Simulation summary

Task: estimate the TM result for Ti3Ni4Ge2SnSi (Imm2) (remark: doubtful: it includes the strain energy of another functional's geometry).
Answer: mixing enthalpy with respect to Immm Ti3Ni4Ge2Si2 and Immm Ti3Ni4Ge2Sn2 3.828 meV atom⁻¹